First-principles data

r2SCAN with HSE06 band edges gives O on N's site in Sr5Mo2N7 (P-1) (site 2i at 0.47 0.35 0.42) (remark: further charges may be stable) a luminescence band width at room temperature for capture of a hole by the defect with charge 0 of 0.54 eV.